Computed values

At the DD-PBE0 on HSE06 geometries level, B on Si's site next to interstitial Co in diamond cubic Si in Fd-3m (charge 0, spin 1, about C3v symmetry, nucleus: Si with 4 Si at 2.36 to 2.41 Å and 1 Co at 2.44 Å, 2.44 Å from the atom with the most spin, mean of 3 alike) (remark: the isotropic part lacks core polarization) shows a ²⁹Si isotropic hyperfine coupling constant of -6.11 MHz and an A_dip(²⁹Si) (A∥ = A_iso + 2A_dip) of 1.59 MHz.
According to PBEsol on HSE06 geometries, Cᵢ in 4H-silicon carbide (4H polytype, charge -1, spin 1/2, about Cs symmetry, nucleus: Si with 4 C at 1.78 to 1.90 Å, 1.78 Å from the atom with the most spin, the lower in isotropic coupling's size of 2 such) (remark: the isotropic part lacks core polarization) has a ²⁹Si isotropic hyperfine coupling constant of 22.2 MHz and an A_dip(²⁹Si) (A∥ = A_iso + 2A_dip) of 0.23 MHz.
At the PBEsol on HSE06 geometries level, Ti_{Si} in beta-silicon nitride (charge -2, spin 1, about Cs symmetry, nucleus: Si with 4 N at 1.65 to 1.77 Å, 2.82 Å from the atom with the most spin) (remark: the isotropic part lacks core polarization) shows a ²⁹Si isotropic hyperfine coupling constant of -10.9 MHz and an A_dip(²⁹Si) (A∥ = A_iso + 2A_dip) of -0.65 MHz.
At the r2SCAN on HSE06 geometries level, Au_{Si} in low quartz (silica) (charge -2, spin 1/2, about C1 symmetry, nucleus: Si with 4 O at 1.56 to 1.65 Å, 3.35 Å from the atom with the most spin) (remark: the isotropic part lacks core polarization) shows a ²⁹Si isotropic hyperfine coupling constant of -5.97 MHz and an A_dip(²⁹Si) (A∥ = A_iso + 2A_dip) of -2.15 MHz.